Calculated properties

an adlayer of CHC on Mo(321), 1.11 nm² cell by rev-vdW-DF2 (remark: the surface itself rearranges; a forced packing, past saturation) => work function (12.6 per nm²) 4.15 eV, mean Bader charge per adsorbate (12.6 per nm²) -0.88 e
pseudomorphic Ti on bare TiC(100), 1 monolayer by r2SCAN+rVV10 => work function 4.09 eV, shortest distance from the first layer to substrate C 2.04 Å, Bader charge per atom of the first layer 0.46 e, magnitude of the top layer's Hirshfeld spin moment per atom 1.48 μB, top layer's d-band centre relative to the Fermi level 1.36 eV
Co adatom on free-standing DV-graphene with 4 rim C atoms exchanged for N, adsorption site, 70-atom periodic sheet by r2SCAN+rVV10 => work function (on the atom's side) 4.19 eV
cubic Al in Fm-3m, unsupported (111) film with a thickness of 0.69 nm, made, 3 layers of atoms, upper face decorated with ordered fluorine adatoms at an areal density of 7.3 nm⁻² by PBEsol on rescaled r2SCAN geometries (remark: this method missed its lab check on elements' work functions; partly reconstructed from the ideal cut) => work function (mean of the top and bottom faces) 4.27 eV
tetragonal WSi2 in I4/mmm, unsupported nanowire of diameter 0.46 nm with its axis along [100], made, W2Si2 per period, 4 atoms in total by RPBE on rescaled r2SCAN geometries (remark: this method missed its lab check on elements' work functions; the relaxation wasn't fully converged) => work function 4.07 eV
Pd adatom on free-standing DV-graphene with 4 rim C atoms exchanged for O, adsorption site, 70-atom periodic sheet by r2SCAN+rVV10 => work function (on the atom's side) 3.76 eV
MoSi2 in I4/mmm, free-standing 1.13 nm thick (110) film, 5 atomic layers, with 5.6 N atoms/nm² adsorbed in an ordered layer on the top face by PBEsol on rescaled r2SCAN geometries (remark: this method missed its lab check on elements' work functions) => work function (mean of the top and bottom faces) 4.65 eV
adsorbed layer of NO on Al-terminated Al3Ti(110), periodic surface cell of 1.4 square nanometres by rev-vdW-DF2 (remark: the surface itself rearranges; at best metastable in rev-vdW-DF2) => work function (2.9 per nm²) 4.41 eV, work function (5.7 per nm²) 5.26 eV
initially bare CoSi2(111), ending in a Si-Co-Si trilayer, after adsorbing 8.2 H per nm², 1.10 nm² cell by rev-vdW-DF2//r2SCAN+rVV10 => work function 4.41 eV, change in work function from the unmodified surface -0.89 eV
CH3O/TiN(100), N/Ti-terminated surface, periodic surface cell of 1.07 square nanometres by rev-vdW-DF2 => work function (9.3 per nm²) 3.28 eV, mean Bader charge per adsorbate (9.3 per nm²) -0.50 e, work function (10.2 per nm²) 3.18 eV, mean Bader charge per adsorbate (10.2 per nm²) -0.50 e, work function (11.2 per nm²) 3.31 eV, mean Bader charge per adsorbate (11.2 per nm²) -0.49 e
one Ga atom on free-standing graphene with a trivacancy, adsorption site, 69-atom periodic sheet by r2SCAN+rVV10 => work function (on the atom's side) 4.95 eV
one Hf atom on free-standing graphene with a trivacancy, adsorption site, 69-atom periodic sheet by r2SCAN+rVV10 => work function (on the atom's side) 4.23 eV
CH3O/IrAl(110), Al/Ir-terminated surface, periodic surface cell of 1.02 square nanometres by rev-vdW-DF2 (remark: the surface itself rearranges) => work function (9.8 per nm²) 3.23 eV, mean Bader charge per adsorbate (9.8 per nm²) -0.80 e, work function (11.7 per nm²) 3.47 eV, mean Bader charge per adsorbate (11.7 per nm²) -0.81 e
pseudomorphic Ni film on Re(0001), 3-monolayer film by r2SCAN+rVV10 => work function 4.38 eV, shortest distance from the first layer to substrate Re 2.57 Å, Bader charge per atom of the first layer -0.09 e, magnitude of the top layer's Hirshfeld spin moment per atom 0.91 μB, top layer's d-band centre relative to the Fermi level -1.56 eV
an adlayer of CH on Rh(211), 1.07 nm² cell by rev-vdW-DF2 => work function (7.5 per nm²) 4.36 eV, mean Bader charge per adsorbate (7.5 per nm²) -0.35 e, work function (9.4 per nm²) 4.19 eV, mean Bader charge per adsorbate (9.4 per nm²) -0.33 e, work function (11.2 per nm²) 4.11 eV, mean Bader charge per adsorbate (11.2 per nm²) -0.35 e
Ir(111) + 7.9 N/nm² (adsorbed on the bare surface), in-plane supercell area: 0.76 nm2 by RPBE//r2SCAN+rVV10 (remark: r2SCAN+rVV10 missed its lab check on level shifts) => work function 5.92 eV, change in work function from the unmodified surface 0.56 eV